r²SCAN predicts that ScOF [Pca21] has a magnetic moment per atom of 0.00 μ_B/atom. RPBE predicts that the (103) surface of Nd2Ni4GeP3 [P4mm] has a DFT-RPBE adsorption energy E_ads of C of 3.06 eV. GGA-PBE gives the (001) surface of LaRu2Si2 [I4/mmm] a work function φ of 2.13 eV. r2SCAN+rVV10 gives LaGeI [P-3m1] a crystallographic density Dx of 5.78 g/cm³, an E_compound − E_competing phases of 9 meV per atom, an atomisation energy per atom of 4.54 eV/atom and an electronic DOS g(EF) of 0.36 per eV per atom. r2SCAN with spin-orbit coupling, by independent particles and with the shift to G0W0's gap, at long wavelengths predicts that InGa3N4 [P63mc] (gap: G0W0, wavelength: 589, thickness: 500) has a n(0) (IPA, with SOC) of 2.30 and a long-wavelength birefringence in the independent-particle approximation with spin-orbit coupling of 0.020. r²SCAN gives the (100) surface of Mo2N3 [C2/m] a specific surface energy of 2.65 J/m2. G₀W₀@r2SCAN predicts that Li2CdCl4 [R-3m] has a calculated G0W0 band gap of 5.74 eV. GGA-PBEsol predicts that RhIn2 [Fddd] has a mean atomic volume of 19.4 Å³/atom. r2SCAN+rVV10 predicts that the (110) surface of half-Heusler HfPdSn has a specific surface energy of 2.10 J/m2. r2SCAN+rVV10 gives the (001) surface of D022-TiGa3 [I4/mmm] a specific surface energy of 1.78 J/m2. r2SCAN+rVV10 predicts that LiTa2S4 [P-3m1] has an E_exf of 26.1 meV/Å² and an exfoliation energy excluding the vdW contribution of 5.4 meV/Å². r²SCAN predicts that BaGe4O9 [P-6c2] has a magnetic moment per atom of 0.00 μ_B/atom. r²SCAN gives the (001) surface of parkerite (Ni3Bi2S2) (no spin) a specific surface energy of 0.25 J/m2. PBEsol predicts that GaN: the GaN(10−10) surface with 2 O and 1 H added, and 1 N removed, structure 38a25d has an E_rel (start = 0) of -0.65 eV. GGA-PBE gives the (110) surface of SrCaPt [F-43m] a work function φ of 2.71 eV. r2SCAN, for its lowest face gives BaYS2 [Fd-3m] a γs of 0.52 J/m2 and a work function of 1.71 eV. r²SCAN gives Ca2Al2O5 [Ima2] a magnetic moment per atom of 0.00 μ_B/atom. DD-r2SCANH with spin-orbit coupling gives SrLu2O4 [Fd-3m] a DD-r2SCANH minimum direct gap minus fundamental gap of 0.26 eV. HSE gives BaLa2PdO5 [P4/mbm] a calculated smallest direct band-gap energy Eg,dir of 4.30 eV. GGA-PBEsol gives K4PbF6 [R-3c] (compare: mixture) a PBEsol equilibrium volume of 19.46 Å³/atom and a PBEsol formation energy of -2.566 eV/atom. the study of a defect (r2SCAN, against HSE06's band edges) predicts that the H interstitial in NaSrSb [P4/nmm] has a defect formation energy for a midgap Fermi level, minimized over the allowed atomic chemical potentials of 0.88 eV. evGW0 from r2SCAN predicts that double perovskite Sr2AlSbO6 has a lowest direct quasiparticle bandgap at the evGW₀ level of 5.50 eV. Measurements on SrCdSiS4 (orthorhombic) find a density of 3.559 g/cm³ (single crystal, calculated from X-ray cell). r²SCAN predicts that SrCdSiS4 [Ama2] has a crystallographic density Dx of 3.50 g/cm³, an E_compound − E_competing phases of -17 meV per atom and an atomisation energy per atom of 4.09 eV/atom. r2SCAN+rVV10 gives the (100) surface of half-Heusler LuAuPb a specific surface energy of 1.33 J/m2. r²SCAN predicts that Ga5Al(BO3)6 [P-3] has a mean atomic volume of 8.5 Å³/atom. GGA-PBEsol gives NaBaAl4O6N [Pna21] a magnetic moment per atom of 0.00 μ_B/atom. r²SCAN gives Si5O(AsO4)6 [R-3] a magnetic moment per atom of 0.00 μ_B/atom. r²SCAN predicts that SmPdP [P63/mmc] has an enthalpy of formation of -1.40 eV/atom. r2SCAN+rVV10 predicts that Li2PbCl6 [P-31m] has a mean atomic volume of 21.9 Å³/atom. PBE predicts that the Au3Ag/Ir(111) surface at 1000 Pa and 200 °C has a lowest swap energy with the first subsurface layer of 1.44 eV, an activation energy for O + H of 0.57 eV, an activation barrier for OH + H of 0.31 eV and a log₁₀ of the cleaning time t_clean in s of 3.13. Experiment gives CaO2 (I4/mmm) a density of 3.23 g/cm³. r2SCAN+rVV10 predicts that calcium dioxide [I4/mmm] has a crystallographic density Dx of 3.39 g/cm³, an E_compound − E_competing phases of 57 meV per atom and an atomisation energy per atom of 4.79 eV/atom. Experiment gives Ir3Ge7 (Im-3m) a band gap of 0 eV (a metal, no gap). r²SCAN gives Ir3Ge7 [Im-3m] a calculated E_gap of 0.00 eV.